DFT results

- Co$_3$Pt$_4$Cu$_5$ in #156, on the lattice of Co3Ag4Cu5: TM magnetic moment 0.49 μB per atom
- Ca$_2$CdZnSe$_4$ in #42: PBEsol median energy of the optical transitions 4.985 eV
- NbAu in P4/mmm: r²SCAN-L formation energy -0.06 eV per atom
- CuMoSe$_4$ in #2: PBEsol volume 19.3 Å³ per atom
- LaAgIn$_5$ in #123: HSE06 lowest optical phonon at the zone centre (negative if imaginary) 54.44 cm⁻¹
- Cr$_3$S$_4$ in #148, at 2 GPa: LDA density of states within about 0.4 eV of the Fermi level 0.672 states/eV per atom
- Hg$_2$Cd$_2$S$_3$Se in #25: MACE-MPA-0 (machine-learned potential) (remark: without LO-TO splitting) highest zone-center phonon 252 cm⁻¹
- Y$_2$GeC in #194: r2SCAN bulk modulus 89 GPa
- TiVGe2 in Pmm2, -1.5% biaxial strain in the (100) plane: PET-OMAD-S (machine-learned potential) energy relative to the unstrained cell 3.468 meV/atom, mean in-plane stress, positive in tension -2.008 GPa
- MnPdPtNi in #47: PBEsol density 13.02 g/cm³, mean distance to the nearest neighbour 2.634 Å, lattice constant a 3.653 Å, lattice constant b 3.795 Å, lattice constant c 3.818 Å, mean distance from the Pd site to its 12 nearest neighbours 2.656 Å
- Sc2YAlN4 in Cm: PBEsol bulk modulus 184 GPa
- Y$_2$Co$_6$Al$_3$B in #187, on the lattice of Y2Ir6Al3B: PBEsol calculated band gap 0.00 eV